Simulation summary

crystal; symmetry; functional; volume [Å³ per atom]
tetragonal Ta₂Fe₅AlB₂; P4/mbm; r²SCAN; 11
monoclinic GeHF₅; Cc; r2SCAN+rVV10; 13
monoclinic KSr₂TiCl₈; P2/m; r2SCAN+U+rVV10; 29
tetragonal LaAgAsF; P4/nmm; r²SCAN; 19
Rb2PuI2Cl4; C2/m; r2SCAN+rVV10; 35
monoclinic CsSrSbSe₄; P2₁/m; r2SCAN+rVV10; 35
tetragonal V₄W₄Mo₃; I4/mmm; r²SCAN; 15
Sc2PdSi3; P6/mmm; r²SCAN; 17
rhombohedral Na₃Sc₃NpSe₈; R3̄m; r2SCAN+rVV10; 25
orthorhombic CaRu₂PN; Cmcm; r²SCAN; 14
hexagonal CaGa₂As₂; P6₃/mmc; r²SCAN; 23
cubic BiRhTe; P2₁3; r²SCAN; 24
Ca2CePuN4; P2/m; r²SCAN; 15
triclinic EuMoON₂; P1; r²SCAN; 13
monoclinic CsKCo₂Br₆; C2/c; r2SCAN+U+rVV10; 35
rhombohedral Y₂NbRh₃; R3̄m; r²SCAN; 19